We ran DFT-PBEsol on SiGe$_{2}$C$_{2}$ (Cm) (remark: doubtful: it includes the strain energy of another functional's geometry) and found that its mixing enthalpy with respect to Cm Si$_{3}$C$_{2}$ and Cm Ge$_{3}$C$_{2}$ is 119.4 meV atom⁻¹.